Calculated properties

When Au1 La4 Zn1 in No. 62 is calculated with DFT-r2SCAN, the nearest-neighbour La–Au distance is 2.96 Å and the nearest-neighbour La–Zn distance is 2.97 Å.
We ran DFT-r2SCAN on Al9 Gd1 Ni3 in No. 155 and found that its nearest-neighbour Ni–Al distance is 2.31 Å and its nearest-neighbour Gd–Al distance is 2.98 Å.
We ran DFT-r2SCAN on Nb1 O8 P2 Yb1 in No. 12 and found that its nearest-neighbour P–O distance is 1.50 Å, its nearest-neighbour Nb–O distance is 1.99 Å and its nearest-neighbour Yb–O distance is 2.30 Å.
We ran DFT-r2SCAN on Li1 Na1 O4 Zn3 in No. 8 and found that its nearest-neighbour Li–O distance is 1.84 Å, its nearest-neighbour Zn–O distance is 1.91 Å and its nearest-neighbour Na–O distance is 2.45 Å.
When Au4 Ba7 O1 in No. 12 is calculated with DFT-r2SCAN, the nearest-neighbour Ba–O distance is 2.44 Å and the nearest-neighbour Ba–Au distance is 3.32 Å.
We ran DFT-r2SCAN on Er1 Ge1 Pd2 in No. 62 and found that its nearest-neighbour Pd–Ge distance is 2.50 Å and its nearest-neighbour Er–Ge distance is 2.97 Å.
When Pd2Hg5 in P4/mbm is calculated with DFT-r2SCAN, the nearest-neighbour Pd–Hg distance is 2.90 Å.
When At1 Br1 In1 in No. 8 is calculated with r²SCAN+rVV10, the nearest-neighbour In–Br distance is 2.55 Å and the nearest-neighbour In–At distance is 2.80 Å.
We ran DFT-r2SCAN on Y2Rh5Ga4 in Fmmm and found that its nearest-neighbour Rh–Ga distance is 2.41 Å and its nearest-neighbour Y–Ga distance is 3.20 Å.
When Bi1 N2 Sc3 in No. 194 is calculated with DFT-r2SCAN, the nearest-neighbour Sc–N distance is 2.20 Å and the nearest-neighbour Bi–Sc distance is 3.11 Å.
When Br6 Co1 Tl3 in No. 36 is calculated with r²SCAN+U+rVV10, the nearest-neighbour Co–Br distance is 2.40 Å and the nearest-neighbour Tl–Br distance is 2.98 Å.
When Cu2Cd3Br8 in C2/m is calculated with r²SCAN+rVV10, the nearest-neighbour Cu–Br distance is 2.37 Å and the nearest-neighbour Cd–Br distance is 2.77 Å.
When Ag1 Br6 Na1 V1 in No. 5 is calculated with r²SCAN+U+rVV10, the nearest-neighbour V–Br distance is 2.46 Å, the nearest-neighbour Ag–Br distance is 2.62 Å and the nearest-neighbour Na–Br distance is 2.92 Å.
When C7H9N3O2 in No. 2 is calculated with r²SCAN+rVV10, the nearest-neighbour H–O distance is 0.98 Å, the nearest-neighbour H–N distance is 1.04 Å, the nearest-neighbour C–H distance is 1.08 Å, the nearest-neighbour C–O distance is 1.23 Å and the nearest-neighbour C–N distance is 1.28 Å.
We ran DFT-r2SCAN on Ca3Al2N4 in Pnnm and found that its nearest-neighbour Al–N distance is 1.90 Å and its nearest-neighbour Ca–N distance is 2.43 Å.
When Mo1 Ni1 Pd1 Pt1 in No. 99 is calculated with DFT-r2SCAN, the nearest-neighbour Mo–Ni distance is 2.55 Å, the nearest-neighbour Ni–Pd distance is 2.63 Å and the Pt–Pt nearest-neighbor distance is 2.73 Å.
We ran DFT-r2SCAN on B4 Mn1 Ta1 W2 in No. 25 and found that its B–B nearest-neighbor distance is 1.84 Å, its nearest-neighbour Mn–B distance is 2.25 Å, its nearest-neighbour W–B distance is 2.29 Å and its nearest-neighbour Ta–B distance is 2.34 Å.
When Al1 Sn1 Ti2 in No. 119 is calculated with DFT-r2SCAN, the nearest-neighbour Ti–Al distance is 2.80 Å and the nearest-neighbour Ti–Sn distance is 2.80 Å.
When Al5 Au6 Mg1 in No. 65 is calculated with DFT-r2SCAN, the nearest-neighbour Au–Al distance is 2.71 Å and the nearest-neighbour Mg–Au distance is 2.81 Å.
We ran r²SCAN+rVV10 on Au1 Br2 Cl1 Rb1 in No. 12 and found that its nearest-neighbour Au–Cl distance is 2.31 Å, its nearest-neighbour Au–Br distance is 2.49 Å and its nearest-neighbour Rb–Cl distance is 3.32 Å.
We ran r²SCAN+U on MgFe(SeO4)2 in I-4m2 and found that its nearest-neighbour Se–O distance is 1.65 Å, its nearest-neighbour Mg–O distance is 2.19 Å and its nearest-neighbour Fe–O distance is 2.20 Å.
When Mg1 Rh4 Zn8 in No. 139 is calculated with DFT-r2SCAN, the nearest-neighbour Rh–Zn distance is 2.53 Å and the nearest-neighbour Mg–Zn distance is 2.66 Å.
When Cl2 I4 Nb1 Rb2 in No. 12 is calculated with r²SCAN+rVV10, the nearest-neighbour Nb–Cl distance is 2.36 Å, the nearest-neighbour Nb–I distance is 2.84 Å and the nearest-neighbour Rb–Cl distance is 3.52 Å.
We ran DFT-r2SCAN on Au1 Ba6 In2 N1 in No. 14 and found that its nearest-neighbour Ba–N distance is 2.74 Å, its nearest-neighbour Ba–Au distance is 3.25 Å and its nearest-neighbour Ba–In distance is 3.58 Å.